DFT results

At the r2SCAN+U level, Rb3Zn2CoF9 (P-3m1) shows a zinc electric field gradient (V<sub>zz</sub>) of -0.025 ×10²¹ V/m², an EFG asymmetry parameter η at the Zn site of 0.23, a magnitude of the Zn quadrupole coupling constant of 0.073 MHz, a highest Zn NQR frequency of 0.022 MHz, a cobalt electric field gradient (V<sub>zz</sub>) of 9.07 ×10²¹ V/m² and an EFG asymmetry parameter η at the Co site of 0.00.
According to r2SCAN+rVV10, C6H4BF3O2 (P-1) has a boron electric field gradient (V<sub>zz</sub>) of 2.99 ×10²¹ V/m², an EFG asymmetry parameter η at the B site of 0.31, a magnitude of the B quadrupole coupling constant of 2.94 MHz and a highest B NQR frequency of 1.49 MHz.
At the r2SCAN+rVV10 level, CsBaPS<sub>4</sub> (Pnma) shows a cesium electric field gradient (V<sub>zz</sub>) of -6.04 ×10²¹ V/m², an EFG asymmetry parameter η at the Cs site of 0.66, a magnitude of the Cs quadrupole coupling constant of 0.501 MHz, a highest Cs NQR frequency of 0.102 MHz, a barium electric field gradient (V<sub>zz</sub>) of -5.89 ×10²¹ V/m² and an EFG asymmetry parameter η at the Ba site of 0.41.
At the r2SCAN+rVV10 level, C<sub>19</sub>H<sub>10</sub>AuClF<sub>4</sub>NPS (P-1) shows a sulfur electric field gradient (V<sub>zz</sub>) of 17.2 ×10²¹ V/m², an EFG asymmetry parameter η at the S site of 0.60, a magnitude of the S quadrupole coupling constant of 28.8 MHz, a highest S NQR frequency of 15.3 MHz, a chlorine electric field gradient (V<sub>zz</sub>) of 15.5 ×10²¹ V/m² and an EFG asymmetry parameter η at the Cl site of 0.06.
At the r2SCAN level, Ta<sub>4</sub>ZnGe (P4/mcc) shows a tantalum electric field gradient (V<sub>zz</sub>) of 10.8 ×10²¹ V/m², an EFG asymmetry parameter η at the Ta site of 0.37, a magnitude of the Ta quadrupole coupling constant of 831 MHz, a highest Ta NQR frequency of 176 MHz, a zinc electric field gradient (V<sub>zz</sub>) of 2.96 ×10²¹ V/m² and an EFG asymmetry parameter η at the Zn site of 0.00.
At the r2SCAN level, LaAlMoO<sub>6</sub> (P312) shows a lanthanum electric field gradient (V<sub>zz</sub>) of -6.52 ×10²¹ V/m², an EFG asymmetry parameter η at the La site of 0.00, a magnitude of the La quadrupole coupling constant of 32.5 MHz, a highest La NQR frequency of 6.96 MHz, an aluminum electric field gradient (V<sub>zz</sub>) of -0.34 ×10²¹ V/m² and an EFG asymmetry parameter η at the Al site of 0.00.
According to r2SCAN+rVV10, Na2SrOsCl8 (P2/m) has a sodium electric field gradient (V<sub>zz</sub>) of 0.43 ×10²¹ V/m², an EFG asymmetry parameter η at the Na site of 0.07, a magnitude of the Na quadrupole coupling constant of 1.09 MHz, a highest Na NQR frequency of 0.546 MHz, a strontium electric field gradient (V<sub>zz</sub>) of -9.31 ×10²¹ V/m² and an EFG asymmetry parameter η at the Sr site of 0.96.
According to r2SCAN, Co<sub>6</sub>ZnAl<sub>5</sub> (Cmmm) has a zinc electric field gradient (V<sub>zz</sub>) of 0.12 ×10²¹ V/m², an EFG asymmetry parameter η at the Zn site of 0.17, a magnitude of the Zn quadrupole coupling constant of 0.368 MHz and a highest Zn NQR frequency of 0.110 MHz.
At the r2SCAN level, ScTi<sub>3</sub>Rh<sub>12</sub> (P4/mmm) shows a scandium electric field gradient (V<sub>zz</sub>) of 0.22 ×10²¹ V/m², an EFG asymmetry parameter η at the Sc site of 0.00, a magnitude of the Sc quadrupole coupling constant of 1.18 MHz and a highest Sc NQR frequency of 0.254 MHz.
According to r2SCAN+rVV10, Cs<sub>2</sub>NaTlBi<sub>2</sub> (Ibam) has a cesium electric field gradient (V<sub>zz</sub>) of -3.60 ×10²¹ V/m², an EFG asymmetry parameter η at the Cs site of 0.13, a magnitude of the Cs quadrupole coupling constant of 0.299 MHz, a highest Cs NQR frequency of 0.064 MHz, a sodium electric field gradient (V<sub>zz</sub>) of 0.55 ×10²¹ V/m² and an EFG asymmetry parameter η at the Na site of 0.67.
According to r2SCAN, SmRu<sub>2</sub>B<sub>2</sub> (Fddd) has a ruthenium electric field gradient (V<sub>zz</sub>) of 11.5 ×10²¹ V/m², an EFG asymmetry parameter η at the Ru site of 0.63, a magnitude of the Ru quadrupole coupling constant of 128 MHz, a highest Ru NQR frequency of 35.9 MHz, a boron electric field gradient (V<sub>zz</sub>) of -1.17 ×10²¹ V/m² and an EFG asymmetry parameter η at the B site of 0.64.
According to r2SCAN, Ti<sub>2</sub>PtCu (P4/mmm) has a titanium electric field gradient (V<sub>zz</sub>) of -1.11 ×10²¹ V/m², an EFG asymmetry parameter η at the Ti site of 0.22, a magnitude of the Ti quadrupole coupling constant of 6.66 MHz, a highest Ti NQR frequency of 1.42 MHz, a copper electric field gradient (V<sub>zz</sub>) of -1.68 ×10²¹ V/m² and an EFG asymmetry parameter η at the Cu site of 0.00.